r2SCAN+rVV10 run on R-3m Sb2Te3(0001) on Pbcm PbO(100) finished: W_sep = 0.330 J m-2, d_min (film–substrate) = 3.85 Å, potential step due to the interface dipole = 0.252 eV
r2SCAN+rVV10 run on LuCoC₂ [Amm2] finished: ΔHf = -0.4 eV atom⁻¹